{"compound": "wurtzite ZnS", "space_group": "#186", "method": "PBEsol", "energy relative to the P3m1 structure [meV/atom]": 1.57}